First-principles data

With r2SCAN meta-GGA, we obtain for vacancy-mediated Ta diffusion on the Hf sublattice in monoclinic HfO2 (charge state -3) a barrier to migration in the [0 0 1] direction of 3.43 eV, a peak energy of the highest guest-atom jump of 3.43 eV, a (1 0 0) in-plane migration barrier (upper bound) of 3.69 eV and a three-dimensional diffusion barrier (upper limit) of 4.37 eV. Calculations on Cu migration by the interstitial mechanism in SnO2 (rutile, charge +1) with RPA+ on HSE06's orbitals (remark: In this method r2SCAN's two structures are level within 0.03 eV, so they probably aren't its own minimum and saddle, and its own barrier may be higher; this method missed its lab check) yield a ΔE_m ([0 0 1] direction) of 0.00 eV. With r2SCAN meta-GGA, we obtain for vacancy-mediated C diffusion on the O sublattice in anatase TiO2 (charge state 0) a barrier to migration in the [0 1 0] direction of 1.99 eV, a peak energy of the highest guest-atom jump of 1.11 eV and a three-dimensional diffusion barrier (upper limit) of 2.06 eV. With HSE06 on a learned potential's paths, we obtain for Na diffusion via vacancies in Na14Mn2O9 [P-3] (ion charge: 1, path: the easiest) an E_m of 0.57 eV.